| Formula | Space group | Method | Remark | net magnetic moment μ [μB/atom] |
|---|---|---|---|---|
| Sn3Dy10Sb3 | P-62m | r²SCAN+rVV10 | 4f moments left out | 0.00 |
| CuLaSrS3 | Cmcm | r2SCAN | - | 0.00 |
| Y3Ca | P-6m2 | r²SCAN+rVV10 | the magnetic order is undecided | 0.06 |
| PbSc2Se4 | Pnma | r²SCAN+rVV10 | - | 0.00 |